DFT results

crystal & system & method & lowest V–F Wiberg bond index & highest Wiberg bond index (WBI) between V and F & Wiberg bond index for V–O(oxido) \\
\hline
[VOF5]²⁻ dianion in the aqueous phase & octahedral, spin multiplicity 1 & ωB97M-V/SMD//B3LYP-D4 with no outer waters & 0.32 & 0.59 & 2.00 \\